{"compound": "wurtzite cadmium(II) selenide", "system": "+1% equibiaxial strain in (101̄0)", "method": "bond-order (force field)", "energy relative to the unstrained cell [meV/atom]": 1.447, "mean in-plane stress, positive in tension [GPa]": 0.864}
{"compound": "CsKSb₂SSe₃", "space_group": "P1, no. 1", "system": "-1.5% equibiaxial strain in (001)", "method": "CAM-B3LYP", "computed band gap [eV]": 4.81}